DFT results

tetragonal MgCd2ZnSe4 (P-42m) / PET-OMat-S (machine-learned potential) / formation energy: -0.79 eV per atom